DFT results

formula; space group; system; method; result
orthorhombic K2Cu2HfTe4; C222; H interstitial (H_i); r2SCAN, against HSE06's band edges; "defect's donor level, below the conduction-band bottom 1.50 eV; defect's deepest level, from the nearer band edge 0.87 eV; defect's acceptor level, above the valence-band top 0.87 eV"
monoclinic RbKCu2Te2; P2/m; H interstitial (H_i); the study of a defect (r2SCAN, against HSE06's band edges); "formation energy of interstitial H⁺ at the valence-band top 1.81 eV; defect's formation energy in mid-gap, under the growth that favours it 0.79 eV"
ErRh3Ge2; Imma; -; r2SCAN; "density 10.39 g/cm³; energy above competing phases 18 meV/atom; states at Fermi level 0.13 per eV per atom"
triclinic Cs8Ta7ReSi8S40; P1; -; HSEsol; computed band gap 1.19 eV